Task: estimate the DFT (PBEsol) result for HfZrSn₂O₈ (No. 2) (m/n superlattice, m = 1, n = 1).
Answer: ΔH_f -2.6 eV per atom

Task: estimate the DFT-LDA result for YNiO₃ (No. 194).
Answer: ΔH_f -2.4 eV per atom